According to r2SCAN+rVV10, a loss peak (mostly the antisymmetric stretch of H bonded to Mo and Si) in the infrared difference spectrum (after less before, reacting groups only, field normal to the surface, 20 cm-1 line width) of the step SiH3* → SiH2* + H* (earlier: SiH4 dissociates at its bond to H) on bare Mo(110) surface (1.1 nm² surface cell) (remark: such values missed their lab check in r2SCAN+rVV10; the product may have lower forms) has a harmonic wavenumber of 1040 cm-1.

According to transition-state theory on PBEsol with r2SCAN+rVV10's prefactor, a single Cu adatom on Al(111) with Zn in a quarter of its top layer (remark: not checked against measurements; the added element's arrangement is assumed) has a rate per path of hopping in the easiest direction (25 °C) of 2.5e+09 s⁻¹, a rate per path of hopping in the easiest direction (100 °C) of 1e+10 s⁻¹, a rate per path of hopping in the easiest direction (250 °C) of 5.3e+10 s⁻¹ and a rate per path of hopping in the easiest direction (400 °C) of 1.3e+11 s⁻¹.

At the DFT-PBEsol level, the band of the O-H stretch of weakly hydrogen-bonded OH bonded to Al (one mode per cell) at the reacting site after the step O-H* + MoO2Cl2 → O-MoO2Cl* + HCl on (OH + H)/AlN(10-10) at full coverage (one OH atop each surface Al, one H atop each surface N) (0.9 nm² surface cell) (remark: the product may have lower forms) shows a harmonic wavenumber of 3663 cm-1.

At the r2SCAN-D4//ωB97X-D3(BJ) level, the gas-phase reaction MoOCl3I + HI → MoOCl2I2 + HCl (remark: the same calculation in ωB97M-V missed its lab check on transition metals' reaction enthalpies) shows a reaction enthalpy at 298 K of 4.6 kJ/mol.

At the DFT-HSE06 level, Cu on Ge's site in rutile GeO2 in P42/mnm (charge -2, spin 1/2, about C2h symmetry, nucleus: O with 2 Ge at 1.80 to 1.81 Å and 1 Cu at 2.00 Å, 2.0 Å from the atom with the most spin, mean of 2 alike) shows a principal ¹⁷O hyperfine value (smallest in size) of -23.5 MHz, a principal ¹⁷O hyperfine value (middle in size) of -23.8 MHz, a principal ¹⁷O hyperfine value (largest in size) of -43.4 MHz and a core-polarization part of the isotropic ¹⁷O hyperfine coupling of 4.35 MHz.

According to r2SCAN+rVV10//rev-vdW-DF2, Ti(N(CH3)2)4 adsorbed on Si-terminated C54-TiSi2(111) precovered with 7.7 CH3 per nm² (supercell area of 1.82 nm²) (remark: the same calculation in rev-vdW-DF2 missed its lab check on clean surfaces; the surface itself rearranges) has an adsorption energy (negative if bound) of -0.62 eV.

According to r2SCAN on HSE06 geometries, a pair made of yttrium substituting for hafnium and a lithium interstitial defect in monoclinic HfO2 in P21/c (charge -1, spin 1/2, about C1 symmetry, nucleus: Y with 7 O at 2.16 to 2.33 Å, part of the defect, 3.51 Å from the atom with the most spin) (remark: this charge is never the stable one) has a net spin on the atom (in its Voronoi cell) of 0.000 electrons.

At the r2SCAN+rVV10//rev-vdW-DF2 level, solid Cr(C10H12O)(CO)3 (C10H12O has SMILES OC1CCCc2ccccc21) (8 formula units per primitive cell of the P21/c molecular crystal) (remark: the same calculation in rev-vdW-DF2 missed its lab check on differences between like compounds) shows a static sublimation energy (no vibrations) of 139.6 kJ/mol and a sublimation enthalpy at 298 K (estimated as the static energy minus 2RT) of 134.6 kJ/mol.